Computed values

| crystal | system | method | interatomic distance of the newly created S-Ge bond in the reaction product [angstrom] | interatomic distance of the newly created H-Ge bond in the reaction product [angstrom] |
|---|---|---|---|---|
| unpassivated Ge(111)-2×2 surface with germanium adatoms | reaction H2S(g) → SH* + H* (dissociative adsorption; SH goes to the Ge adatom and H to the Ge rest atom) at an adatom and the nearest rest atom (bare Ge and bare Ge), periodic surface cell, 1.66 nm² | r2SCAN+rVV10 | 2.26 | 1.54 |